Crystal; System; Theory; Remark; Magnitude of the vacuum potential step across the slab [eV]
freestanding (10-10)-oriented α-Ga2O3 (corundum structure, R-3c) film 10 cation layers thick; H2O adsorbed on both surfaces at 3 per 67 Å² each, indexed to lattice parameters 5.0, 5.0 and 13.4 Å; r2SCAN+rVV10; "not checked against measurements; sensitive to the arrangement of H"; 0.00
(010) slab in vacuum with 10 cation layers cleaved from bulk θ-Al2O3 (space group C2/m); HF adsorbed on both surfaces at 3 per 64 Å² each, indexed to lattice parameters 11.8, 2.9 and 5.6 Å; r2SCAN on r2SCAN+rVV10 geometries; "not checked against measurements; sensitive to the arrangement of H"; 0.00
a free-standing (100) film of 6 cation layers cut from cubic (fluorite, Fm-3m) CeO2; with 3 HF taken up on each face per 29 Å² cell; PBEsol on r2SCAN+rVV10 geometries; "not checked against measurements; some molecules are loosely bound and turn easily; sensitive to the arrangement of H"; 0.00
a free-standing (101) film of 5 cation layers cut from tetragonal (P42/nmc) Hf0.5Zr0.5O2; indexed on a 3.6 × 3.6 × 5.2 Å cell, Hf and Zr in alternate planes, with 4 HF taken up on each face per 45 Å² cell; r2SCAN+rVV10; "not checked against measurements; it may have no barrier to the lower form; sensitive to the arrangement of H; only metastable"; 0.22
free-standing (100)-cut membrane of rutile-structured GeO2 (P42/mnm) comprising 6 cationic layers; 2×2 supercell, 5 H2O adsorbed on each surface per 51 Å² cell; PBEsol on r2SCAN+rVV10 geometries; "not checked against measurements; some molecules are loosely bound and turn easily; sensitive to the arrangement of H"; 0.01
P-3m1 hexagonal La2O3 (01-11) film, free-standing, 6 cation layers; 2×1 slab with HF adsorbed on both sides, 3 per 55 Å² on each, indexed to a 3.9 × 3.9 × 6.1 Å cell; LDA on r2SCAN+rVV10 geometries; "not checked against measurements; sensitive to the arrangement of H"; 0.01